{"compound": "Pd(001) on top of Mg₂SiO₄(100)", "method": "r2SCAN+rVV10", "remark": "this method failed a lab check: a work of adhesion's change between two substrates", "ideal work of separation [J m-2]": 1.06, "effective work of adhesion min(W_sep, 2γ_metal) [J m-2]": 1.06, "contact angle [deg]": 120}
{"compound": "SrTi₀.₅Hf₀.₅O₃/PbHfO₃ heterostructure, (001) orientation, at the in-plane lattice constant of PrScO₃", "method": "a dielectric-dependent hybrid with spin–orbit coupling", "ΔEv (SrTi0.5Hf0.5O3 relative to PbHfO3) [eV]": -0.950, "theoretical bandgap of SrTi0.5Hf0.5O3 [eV]": 4.620, "theoretical bandgap of PbHfO₃ [eV]": 3.424}
{"compound": "PtSe₂ monolayer contacted by MoSi₂(110)", "method": "r2SCAN+rVV10", "work of separation without relaxation [J m-2]": 1.108, "equilibrium interlayer distance deq [angstrom]": 2.615, "contact work function [eV]": 4.109, "vacuum level shift on adding the 2D layer [eV]": 0.735}
{"compound": "tetragonal Sn(100)/cubic CaF₂(111)", "method": "r2SCAN+rVV10", "shortest distance across the interface [angstrom]": 2.94, "interface dipole potential step ΔV [eV]": 0.37}
{"compound": "crystalline TaN/HfO₂ stack, with 4.5 O/nm² at the interface", "method": "r2SCAN with HSE06 band edges", "remark": "a learned potential made the glass; doubtful", "p-type Schottky barrier [eV]": 2.384}
{"compound": "crystalline V₃W/ZrO₂ stack, with 2 O/nm² at the interface", "method": "DFT (r2SCAN)", "remark": "a learned potential made the glass", "vacuum work function of the electrode cleaved from the insulator [eV]": 4.779, "ideal work of separation with unrelaxed surfaces [J m-2]": 3.562}
{"compound": "W(110) on MgSiN2(100) (β-NaFeO2 structure)", "method": "r2SCAN+rVV10", "interlayer distance at the interface [angstrom]": 1.70}
{"compound": "R3m BaTiO3(11-20) on I-42d CuAlSe2(110)", "method": "r2SCAN+rVV10", "ideal work of separation [J m-2]": 1.33, "shortest distance across the interface [angstrom]": 1.77, "interface dipole potential step ΔV [eV]": -1.64}